crystal  space group  system  functional  remark  result
parallel bilayer of MgBr2 with its upper layer shifted 7/12 of the cell's long diagonal from AbC CaB stacking  -  stacking letters run upward from the bottom, anion sites capitalized, AbC AbC falls at 1/3  r2SCAN+rVV10  not checked against measurements  total energy referenced to the AbC AbC stacking order 6.99 meV per unit cell; d_int (distance between the layers' facing atomic planes) 3.360 Å
6-layer WS2 multilayer with the stacking sequence AbA CaC AbA CaC AbA BcB  -  site letters run upward through the stack, cations lowercase and anions uppercase  optB86b-vdW  not checked against measurements  lattice parameter fixed to that of the isolated monolayer 3.168 Å; electrostatic potential jump from the vacuum below to the vacuum above -57.7 mV; out-of-plane 2D polarization (positive upward) -0.511 pC/m
amorphous Ga-Zn oxide (Ga:Zn = 5:1)  -  O atom (of a hydroxyl; neighbours Ga at 2.06 Å (which has 6 O), Zn at 2.07 Å (4 O), Ga at 2.25 Å (5 O); H at 0.971 Å; 0.97 Å from the defect) at interstitial H (charge +1; as a hydroxyl; nearest metals Ga at 2.3 Å, Zn at 2.3 Å, Ga at 2.6 Å, Ga at 2.7 Å and Ga at 2.8 Å), 1 eV broadening, energy scale calibrated to ZnO's measured peak  r2SCAN with a full core hole  such values missed their lab check; a learned potential made the glass; includes a lasting rearrangement of the glass  O K-edge absorption threshold (taken at a cross-section of 0.25 Mb) 533.55 eV; spectral centroid Ec of the oxygen K-edge absorption in the range 528 to 548 eV 539.30 eV; energy of the 1st of 2 peaks in the oxygen K-edge X-ray absorption spectrum 535.6 eV; O K-edge absorption peak energy (2nd of 2 peaks) 540.2 eV
β-Ga2O3  C2/m  Be on Ga's site, tetrahedral Ga site, charge +1, no free-carrier scattering, 1e20 defects/cm³  r2SCAN + T-matrix and Boltzmann transport  this method missed its lab check on dopants that give free carriers; the defect's scattering is probably a little low; the longest shear waves are probably too slow  average rate of phonon scattering by defects at 1 THz 1.3 ns⁻¹
α-cristobalite SiO2(101) with 4.9 single silanols per nm²  -  band of the bend of OH bonded to Hf and Si (mixed with the bend of OH bonded to Hf; Hf-O stretch of OH bonded to Hf; the lower in wavenumber of 2 such; 2 modes per cell) at the reacting site before the step Hf-O-H* + SiMe3(NMe2) → Hf-O-SiMe3* + HNMe2 (earlier: HfCl4 binds at O-H and loses Cl as HCl, then H2O replaces the grafted group's Cl with OH, releasing HCl (three times)), 1.6 nm² cell  r2SCAN+rVV10  such values missed their lab check in r2SCAN+rVV10; less sure, as it couples to atoms that were held  ω_harm (lowest mode of the band) 528 cm^-1; upper end of the band's harmonic frequency range 539 cm^-1
amorphous In-Ga-Zn oxide (In:Ga:Zn = 10:1:1)  -  In atom (bonded to 5 O; 3.10 Å from the defect) at interstitial H (charge -1; as H on metal; nearest metals In at 1.7 Å, Zn at 2.2 Å, Ga at 3.0 Å, In at 3.1 Å and In at 3.5 Å)  LAK on r2SCAN geometries  such values missed their lab check, which had only other elements; a learned potential made the glass; usually not the lowest form at this charge; includes a lasting rearrangement of the glass  ¹¹⁵In quadrupolar coupling constant C_Q 207 MHz
reaction ZrCpCl3* + Al(CH3)3* → Al(CH3)3Cl* + ZrCpCl2* on Al-terminated D023-ZrAl3(110)  -  -  rev-vdW-DF2  this method puts whole depositions too far uphill  energy of reaction with all species adsorbed separately 0.19 eV
the gas-phase dissociation Cr(CO)4(SMe2) → Cr(CO)3(SMe2) + CO  -  -  PBE0-D3(BJ)//ωB97X-D3(BJ)  not checked against measurements  D_0 1.86 eV
bare GaN(10-10)  -  ordered monolayer of the phosphonic acid C12H11O3P (R-PO(OH)2 → RPO3H* + H*, R = biphenyl-4-yl, H* on a surface anion), 4.06 molecules per nm², 2 per cell  r2SCAN+rVV10 on rev-vdW-DF2 geometries  this kind of calculation missed its lab check; such changes were mostly too negative; protons moved, so the layer isn't quite the equation's product  vacuum level shift ΔE_vac on coating, excluding band bending 0.21 eV
Mg at the Rh/TiN coincidence phase boundary with (111) planes facing each other and N-terminated TiN  -  solute coverage 1 atom per 1.00 nm², 16:13 coincidence cell, 13.9° rotation, TiN strained -0.4% and -0.4%  PBEsol  not checked against measurements; an idealized interface, with no sites tried inside the TiN  E_seg,min (from a bulk Rh substitutional site, negative if bound) -1.19 eV
cyclic C(CH3)CH2CH2CH2CH adsorbed on the Si-terminated HfSi(210) surface (lattice parameters b < c < a)  -  -  rev-vdW-DF2  -  ZPE change on adsorption 0.01 eV; net QTAIM charge on the adsorbate -0.09 e; ΔΦ upon adsorption (1 adsorbate per 1.07 nm²) -0.73 eV; ω_max of the adsorbate (harmonic) 3063 cm^-1
Langmuir–Hinshelwood reaction between Mo(NH)F4* and H* giving Mo(NH)F3* and HF* on Mo/N-terminated beta-Mo2N(001)  -  -  RPBE//rev-vdW-DF2  only an estimate, as no saddle converged  transition-state energy relative to the separately adsorbed reactants 1.98 eV
amorphous Al2O3 capped with amorphous ZrO2  -  Zr atom (bonded to 5 O at 2.02 to 2.13 Å; 3.6 Å from the defect's centre; 0.8 Å into the amorphous ZrO2 from the interface) at an O vacancy (charge 0; 4.1 Å into the amorphous ZrO2 from the interface) in a stack  r2SCAN ΔSCF on HSE06 geometries  atoms' shifts narrowly missed their lab check; one small model of the interface; includes a wider rearrangement of the stack  Zr 3d CLS vs. the same atom with the defect absent -0.46 eV
free-standing Hf0.5Zr0.5O2 slab (parent phase: monoclinic P21/c, orientation: (001), cation layers: 6)  -  Hf and Zr in alternate planes, 2×1 cell, bare, doped with 1 Ti for Hf per 53 Å² cell, dopants in the middle layers  r2SCAN+rVV10  not checked against measurements  solution energy with chemical potentials set by rutile TiO2 and m-HfO2 0.241 eV per Ti
antiferrodistortive O3SrTi  -  vanadium-for-Ti substitution, 0 charge state, S = 1/2, symmetry close to C1  PBEsol on HSE06 geometries  some of the distortion may be the host's own  net spin magnetization summed over all O sites 0.04 electrons; net spin magnetization summed over all Sr sites 0.01 electrons; net spin magnetization summed over all Ti sites 0.22 electrons; net spin magnetization summed over all V sites 0.73 electrons
R3m γ-InSe with 2% N_Se (N concentration 3.4×10²⁰ cm⁻³)  -  layered bulk, q = 0 dopants in a periodic supercell, site adjacent to 3 In on the −z side of its layer, cell fixed at the host r2SCAN+rVV10 lattice, dopant site 3m, spin-orbit coupling not included  LAK on r2SCAN+rVV10 geometries  not checked against measurements; another form is close in energy, and other methods may prefer it; its carriers are neither clearly free nor bound  net magnetic moment per dopant 0.98 Bohr magnetons; site-projected magnetic moment of N 0.40 Bohr magnetons; magnetic moment on the neighbours of N -0.03 Bohr magnetons
the reaction CoH(PF3)4* → CoH(PF3)3* + PF3* on Co/Si-terminated CoSi(100) precovered with 3.8 I per nm²  -  1.56 nm² cell  RPBE//rev-vdW-DF2  the search may have missed a lower arrangement of the layer; the clean surface's value is doubtful  ΔETS relative to the clean surface (gas-phase reference for both) 1.46 eV
H-passivated Ge(100)-2×1 surface made up of H–Ge–Ge–H dimers  -  band of the antisymmetric deformation of CH3 bonded to C (2 modes per cell) at the reacting site after the step Ge-H* + Hf(NEtMe)4 → Ge-NEtMe* + HfH(NEtMe)3, computational cell 1.3 nm² in area  rev-vdW-DF2  not checked against measurements; the product may have lower forms  absolute IR intensity A per cell (E-field perpendicular to the surface) 3.6 km/mol
excess oxygen atom in a-Ni60Nb40  -  in one cell, at the highest saddle of the easiest endless path, with nearby atoms Nb 1.96, Ni 1.97, Nb 2.01, Ni 2.09, Nb 2.19 Å away, without zero-point energy  r2SCAN  not checked against measurements; for H in metallic glasses such barriers are mostly above the measured ones; a learned potential made the glass  activation energy for permeation per atom relative to triplet O2 gas -1.83 eV; diffusivity activation energy (Ea) 1.85 eV
rock-salt MgO  -  H(i) center, μ_tot(q = +1) = 0 μB, μ_tot(q = 0) = 1 μB  HSE06  one charge is never the lowest (negative U); one vibration describes it poorly; from an extrapolated curve; such values missed their lab check  dimensionless Huang–Rhys coupling constant S for the defect relaxing in charge state 0 from its charge +1 geometry 37
clean GaSb(110)  -  reaction H2S(g) → SH* + H* (dissociative adsorption; SH goes to the Ga atom and H to the Sb atom) at two bonded surface atoms (bare Ga and bare Sb), 1.58 nm² cell  transition-state theory on ωB97M-V//r2SCAN+rVV10  r2SCAN+rVV10 missed its lab check on barriers  log10 r (r in s⁻¹ per free site), from the gas phase at 1 Torr and 400 °C -1.9; log10 r (r in s⁻¹ per free site), from the gas phase at 1 Torr and 550 °C -1.0; log10 r (r in s⁻¹ per free site), from the gas phase at 1 Torr and 700 °C -0.4; log10 of the rate coefficient in s⁻¹ for crossing the barrier out of the adsorbed state at 400 °C 3.8; log10 of the rate coefficient in s⁻¹ for crossing the barrier out of the adsorbed state at 550 °C 5.5; log10 of the rate coefficient in s⁻¹ for crossing the barrier out of the adsorbed state at 700 °C 6.6
the reaction HCHO* → HCO* + H* on Ru(0001) precovered with 5.9 C2H5 per nm²  -  1.02 nm² cell  r2SCAN+rVV10//rev-vdW-DF2  not checked against measurements; the layer rearranges into a higher form than its reference, and a lower one may exist; an adsorbed state may be short-lived  energy of reaction with all species adsorbed separately -0.48 eV
cyclo[CCCHCHCH](ads) → CCHCHCHC(ads) on Rh(100)  -  -  harmonic transition-state theory on optB88-vdW//rev-vdW-DF2  the same calculation in rev-vdW-DF2 missed its lab check on barriers  base-10 logarithm of the forward reaction rate constant in s⁻¹ at 200 °C 5.7; base-10 logarithm of the forward reaction rate constant in s⁻¹ at 300 °C 7.2; base-10 logarithm of the forward reaction rate constant in s⁻¹ at 400 °C 8.2; log10 of the reverse rate constant in s⁻¹ at 300 °C 0.8
attack of H3PO4(aq) that breaks the Si–N bond of Si(NHSiH3)2(NH2)-NH2 (a cluster representing silicon nitride)  -  associative attack at 1 molar etchant, with 3 more water molecules included explicitly  PBE0-D3(BJ)/SMD//B3LYP-D4  this method missed its lab check; no saddle was found, so a constrained structure stands in for it  activation free energy from the separated reactants to the first transition state (Si–O bond formation) at 25 °C 9.5 kJ mol⁻¹
MoF6* → MoF5* + F* on H-precovered, Si-terminated Mo3Si(110) (14.8 H/nm²)  -  slab area 1.35 × 10⁻¹⁴ cm² per cell  harmonic transition-state theory on RPBE//rev-vdW-DF2  any barrier to entering the layer is left out; may be too fast, as any rise to the separated fragments isn't counted  log₁₀ of the reaction probability per gas-surface collision at 300 °C, without blocking by the layer 0.0
monoclinic HfO2  P21/c  In on Hf's site next to N on O's site, charge +3, spin 1/2, on the O site with 3 Hf at a mean 2.08 Å, about C1 symmetry, nucleus: Hf with 7 O at 2.02 to 2.24 Å and 1 N at 2.58 Å, 2.58 Å from the atom with the most spin  PBEsol on HSE06 geometries  -  integrated spin magnetization in the atom's Voronoi volume 0.005 electrons
the reaction ZrCl4(g) + 4 SiH4(g) → ZrSi2(s) + 2 SiCl2(g) + 8 H2(g)  -  -  optB88-vdW//rev-vdW-DF2  this method missed its lab check, putting depositions too far uphill  ZPE-uncorrected reaction energy (electronic energies only) 3.15 eV; Gibbs free energy change at 200 °C for gaseous reactants and products each at 1 bar 0.13 eV; Gibbs free energy change at 300 °C for gaseous reactants and products each at 1 bar -0.43 eV; Gibbs free energy change at 400 °C for gaseous reactants and products each at 1 bar -1.01 eV
zinc-blende GaAs  F-43m  O on As's site next to Si on Ga's site, charge 0, Cs symmetry, local vibrational mode: the highest of 4, shared by the defect's O and Si  r2SCAN  -  isotopic shift Δν in the harmonic approximation (³⁰Si relative to ²⁸Si at the Si atom of the defect) -10.0 cm^-1; harmonic ¹⁶O → ¹⁸O isotope shift for the defect O atom -32.9 cm^-1
SiO2 on Si0.5Ge0.5(001) strained to Si  -  Si dangling bond (backed by two Si and one Ge, a centre of the Pb family) near the interface, 0.9 Å into the Si0.5Ge0.5 from interface 1, total charge 0, reaction: Si-H + H′2 → Si-H′ + HH′  r2SCAN+rVV10  one path at one site in one model; the products have a lower arrangement; the same calculation in HSE06 missed its lab check  product-state energy referenced to the isolated neutral passivated defect and gaseous H2 0.06 eV
wurtzite AlN  P63mc, hexagonal  Si(Al)–Zr(Al), charge 0, spin 1, about C1 symmetry, nucleus: Al with 4 N at 1.89 to 1.94 Å, 2.8 Å from the atom with the most spin  r2SCAN on HSE06 geometries  -  ²⁷Al quadrupolar coupling constant 3.70 MHz; integrated spin magnetization in the atom's Voronoi volume 0.127 electrons
ordered Hf0.5Zr0.5O2  P-1, triclinic  Cr(i) center, chemically ordered alloy  DD-RSH-CAM  a lower state may be missing; less sure for a partly filled d or f shell; a charge may not be stable; the carriers may be the host's own; this method missed its lab check  transition level ε(−1/−3) measured from the VBM 6.52 eV; transition level ε(−1/−3) measured down from the CBM 0.00 eV
amorphous phase of In-Ga-Zn-O with 1:1:4 cation stoichiometry  -  O atom (bonded to 2 In and 2 Zn; 3.58 Å from the defect) at an O vacancy (charge +2; the missing O was bonded to 2 In and 2 Zn; nearest metals Zn at 2.2 Å, Zn at 2.2 Å, Ga at 2.7 Å, In at 2.8 Å and In at 2.9 Å)  r2SCAN  such values missed their lab check; a learned potential made the glass  ¹⁷O quadrupolar coupling constant C_Q 1.78 MHz; electric field gradient asymmetry parameter 0.32